Calculated properties

Crystal	Space group	Functional	Result
K4HfTi3S8	R-3m	PET-MAD-S 1.6 (machine-learned potential)	ΘD (elastic) 370.9 K
As₂In₆N₃P	No. 157	PBEsol	ΘD (elastic) 253.3 K
HgZn2SSe2	I-4m2	AM05	ΘD (elastic) 208.0 K
AuHf₂Pt	No. 11	PBEsol	ΘD (elastic) 219.2 K
ordered Cd₀.₆Zn₀.₄Te	No. 8	PBEsol	ΘD (elastic) 182.0 K; directionally averaged hole effective mass (harmonic mean) 0.163 m_e
AlCuPt₂	No. 47	r2SCAN	ΘD (elastic) 330.0 K
AgAlSiTe3Se	P1	HSE06	ΘD (elastic) 202.2 K
Ga₃Mn	No. 69	r2SCAN	ΘD (elastic) 259.1 K
CuAgAl2Te4	I-4	PBEsol	ΘD (elastic) 217.4 K
ordered PbSnS₀.₅Te₀.₇₅Se₀.₇₅	No. 10	PET-MAD-S 1.6 (machine-learned potential)	ΘD (elastic) 194.5 K
ordered BaMgSi₀.₇₅Ge₀.₂₅	No. 6	r2SCAN	ΘD (elastic) 258.9 K
ordered InAs₀.₈Sb₀.₂	No. 44	PBEsol	ΘD (elastic) 227.5 K
ordered Ga₀.₈Al₀.₂As₀.₂Sb₀.₈	No. 8	PBEsol	ΘD (elastic) 272.4 K
Fe2SiGe	P4/mmm	MACE-MPA-0 (machine-learned potential)	ΘD (elastic) 557.9 K
ordered CdSe₀.₈Te₀.₂	No. 82	PBEsol	ΘD (elastic) 177.1 K
MoTaW₂	No. 99	PBEsol	ΘD (elastic) 364.5 K